DFT results

| Formula | Symmetry | System | Theory | Result |
|---|---|---|---|---|
| post-perovskite CaIrO3 | - | indium incorporated on the iridium sublattice, sublattice concentration 1/6 | r²SCAN+rVV10 | density of states within about 0.4 eV of the Fermi level 0.498 states/eV per atom |
| Ni3InN | Pm-3m | P substituting for N, 14.3% P | DFT (r2SCAN) | density of states within about 0.4 eV of the Fermi level 0.413 states/eV per atom |
| intermetallic Ti2TaCo7Pt2 | P2/m | rhodium incorporated on the cobalt sublattice (next to 8 Co, 2 Ta and 2 Ti), sublattice concentration 1/14 | hybrid DFT (HSE06) | density of states within about 0.4 eV of the Fermi level 0.354 states/eV per atom |
| Ni | Fm-3m | Zr substituting for Ni, 1 in 27 | DFT (r2SCAN) | density of states within about 0.4 eV of the Fermi level 1.138 states/eV per atom; spin polarisation near the Fermi level -71.95 %; net spin moment of the cell 16.84 μB; largest spin moment on one atom 0.855 μB |